Sc3Se2P2 (space group C2/m) by r2SCAN => mean P-site bond distance (CN = 5) 2.653 Å